PBEsol predicts that a (10-10) slab of Ti3CN2 in P-3m1 (film thickness 10.5 Å) has a density of states within about 0.2 eV of the Fermi level of 0.389 states/eV per atom.
PBE gives AuCuFe2Bi2 in P-4m2 a density of states within about 0.2 eV of the Fermi level of 0.917 states/eV per atom, a spin polarisation near the Fermi level of -52.55 % and a largest spin moment on one atom of 2.517 μB.
PBEsol gives a (010) slab of MoSi2C3 in Imm2 (film thickness 9.6 Å) a density of states within about 0.2 eV of the Fermi level of 0.354 states/eV per atom.
PBEsol gives IrCoGeSi in P2_1 (remark: doubtful) a density of states within about 0.2 eV of the Fermi level of 0.256 states/eV per atom.
PBE gives a (11-20) slab of PdNiBi2 in P-3m1 (film thickness 8.4 Å) a density of states within about 0.2 eV of the Fermi level of 0.592 states/eV per atom.
PBEsol gives the (11-20) surface of CoFe in P-6m2 (8.7 Å film) a density of states within about 0.2 eV of the Fermi level of 0.959 states/eV per atom and a largest spin moment on one atom of 2.898 μB.
r2SCAN gives a (11-20) slab of CuZn in R-3m (film thickness 3.9 Å) a density of states within about 0.2 eV of the Fermi level of 0.426 states/eV per atom.
AM05 gives a (110) slab of ordered W0.5Mo0.5Si2 in C2/m (film thickness 5.9 Å) a density of states within about 0.2 eV of the Fermi level of 0.610 states/eV per atom.
PBE gives the (10-10) surface of TaN in P63/mmc (7.6 Å film) a density of states within about 0.2 eV of the Fermi level of 0.492 states/eV per atom.
PBEsol predicts that a (0001) slab of Rh3Si2 in P-3m1 (film thickness 15.1 Å) has a density of states within about 0.2 eV of the Fermi level of 0.447 states/eV per atom.
PBE predicts that a (010) slab of MoMn in Cmmm (film thickness 6.4 Å) (remark: doubtful) has a density of states within about 0.2 eV of the Fermi level of 1.229 states/eV per atom, a spin polarisation near the Fermi level of 16.03 % and a largest spin moment on one atom of 2.167 μB.
optB88-vdW predicts that a (100)-cut slab of NaGa4 (thickness ~8 Å, Si replacing the outermost Ga atoms) (remark: doubtful) has a density of states within about 0.2 eV of the Fermi level of 0.302 states/eV per atom.
PBE gives a (11-20) slab of Zr2CN in R-3m (film thickness 8.2 Å) a density of states within about 0.2 eV of the Fermi level of 0.261 states/eV per atom.
PBE+D3(BJ) gives a sheet of As in Cmce (5 layers) a density of states within about 0.2 eV of the Fermi level of 0.076 states/eV per atom.
PBE predicts that TiCrO4 in Cmmm has a density of states within about 0.2 eV of the Fermi level of 0.278 states/eV per atom, a spin polarisation near the Fermi level of 100 % and a largest spin moment on one atom of 2.062 μB.
r2SCAN predicts that a (010) slab of CoNiAl2 in Pmc2_1 (film thickness 14.8 Å) has a density of states within about 0.2 eV of the Fermi level of 0.524 states/eV per atom.
r2SCAN+rVV10 gives a (100) slab of ordered W0.5Mo0.5N in Imm2 (film thickness 5.7 Å) (remark: doubtful) a density of states within about 0.2 eV of the Fermi level of 0.274 states/eV per atom.
PBEsol gives a (100) slab of W2Ga5 in P4/mbm (film thickness 13.6 Å) a density of states within about 0.2 eV of the Fermi level of 0.540 states/eV per atom.
r2SCAN+D3(BJ) gives an ultrathin sheet of cupric selenide in P4/nmm (3-layer stack) a density of states within about 0.2 eV of the Fermi level of 0.707 states/eV per atom.
PBEsol gives a (0001) slab of omega-titanium (film thickness 6.5 Å) a density of states within about 0.2 eV of the Fermi level of 1.284 states/eV per atom.
PBE predicts that a (11-20) slab of FeNi in P-6m2 (film thickness 8.8 Å) has a density of states within about 0.2 eV of the Fermi level of 1.006 states/eV per atom, a spin polarisation near the Fermi level of -62.29 % and a largest spin moment on one atom of 2.982 μB.
PBEsol predicts that WGeSi in P4/nmm has a density of states within about 0.2 eV of the Fermi level of 0.160 states/eV per atom, a shear modulus (Hill average) of 170.7 GPa, a Young's modulus (Hill average) of 403.0 GPa, an elastic constant C11 of 396.5 GPa, an elastic constant C12 of 124.6 GPa and an elastic constant C13 of 102.3 GPa.
rev-vdW-DF2 gives a (110)-cut slab of IrAl (thickness ~11 Å, Pt replacing the outermost Al atoms) a density of states within about 0.2 eV of the Fermi level of 0.556 states/eV per atom.
r2SCAN predicts that a (0001) slab of D019 Ti3In (film thickness 4.7 Å) has a density of states within about 0.2 eV of the Fermi level of 2.050 states/eV per atom.
LDA gives a (110) slab of B1 indium mononitride (film thickness 9.8 Å) a density of states within about 0.2 eV of the Fermi level of 0.148 states/eV per atom.
LDA predicts that a (110) slab of Li2PdGa in F-43m (film thickness 8.5 Å) has a density of states within about 0.2 eV of the Fermi level of 0.408 states/eV per atom.
r2SCAN predicts that a (11-20)-cut slab of NiCu (film thickness ~7 Å, {110}-oriented with respect to the parent cubic axes, Ru in place of the outermost Cu) has a density of states within about 0.2 eV of the Fermi level of 0.876 states/eV per atom, a spin polarisation near the Fermi level of -70.35 % and a largest spin moment on one atom of 2.088 μB.
WC predicts that a (100)-cut slab of titanium disilicide (thickness ~7 Å, Ta replacing the outermost Ti atoms) has a density of states within about 0.2 eV of the Fermi level of 0.625 states/eV per atom.
PBEsol predicts that a (10-10) slab of Ag3In in P-3m1 (film thickness 10.4 Å) has a density of states within about 0.2 eV of the Fermi level of 0.302 states/eV per atom.
LDA gives a (111) slab of L12 Ni3Pd (film thickness 8.4 Å) a density of states within about 0.2 eV of the Fermi level of 1.947 states/eV per atom, a spin polarisation near the Fermi level of -80.19 % and a largest spin moment on one atom of 0.687 μB.
PBEsol gives Ni2InSb in Pmn2_1 a density of states within about 0.2 eV of the Fermi level of 0.367 states/eV per atom.
PBE gives a (110) slab of bcc indium metal (film thickness 10.7 Å) (remark: doubtful) a density of states within about 0.2 eV of the Fermi level of 0.488 states/eV per atom.